Crystal; Theory; Band gap change due to the Stark effect [meV]; V_G [V]; Capacitance-equivalent thickness (CET) [nm]
H|Si3|H at +1% strain with 6×10¹² electrons per cm²; LDA (rigid bands); -13; 0.967; 1.80